| Crystal | Symmetry | Functional | Calculated VBM–CBM gap [eV] |
|---|---|---|---|
| Mg5HgO6 | Amm2 | r2SCAN50 | 4.4 |
| WGa | Cmcm | LDA | 0.0 |